{"compound": "wurtzite ZnO", "space_group": "P63mc", "system": "S on O's site next to S on O's site, charge +1, spin 1/2, about Cs symmetry, nucleus: Zn with 3 O at 1.93 to 1.94 Å and 1 S at 2.34 Å, 2.34 Å from the atom with the most spin, mean of 2 alike", "method": "DD-PBE0 on HSE06 geometries", "remark": "this charge is never the stable one; the isotropic part lacks core polarization", "⁶⁷Zn Fermi contact parameter a [MHz]": -6.73, "⁶⁷Zn dipolar hyperfine coupling T (A∥ = a_iso + 2T) [MHz]": 4.48}
{"compound": "alpha-Al2O3", "space_group": "#167", "system": "F-Zn pair (F_O–Zn_Al), charge -1, spin 1/2, about C1 symmetry, nucleus: Zn with 3 O at 1.93 to 2.24 Å and 1 F at 2.06 Å, part of the defect and with the most spin", "method": "DD-PBE0 on HSE06 geometries", "remark": "this charge is never the stable one; the isotropic part lacks core polarization", "⁶⁷Zn Fermi contact parameter a [MHz]": 426, "⁶⁷Zn dipolar hyperfine coupling T (A∥ = a_iso + 2T) [MHz]": 7.59}